DFT results

## C16F8I2 (P21/c), pressure: 8 GPa
r2SCAN+D3(BJ)-ATM results
effective mass of electrons: 2.03 mₑ

## Y2Au2ZnHg2 (P-1), P-1 order with 75% unlike pairs
PET-MAD-S 1.6 (machine-learned potential) results
Voigt–Reuss–Hill shear modulus: 23.81 GPa
Young's modulus (Voigt–Reuss–Hill average): 64.99 GPa
highest phonon frequency at q = 0 for the cell used in the calculation: 179.7 cm⁻¹
VRH Poisson's ratio: 0.365
longitudinal sound speed in the polycrystalline material: 3.139 km/s
transverse sound velocity vt of the polycrystalline aggregate: 1.447 km/s

## RuCu2Pt2Pd4 (Imm2)
LDA results
average DOS within approximately ±0.2 eV of the Fermi level: 1.354 states/eV per atom

## Ni12MgSi3 (P4/mmm)
HSE06 results
remark: doubtful
cell volume per atom: 11 Å3/atom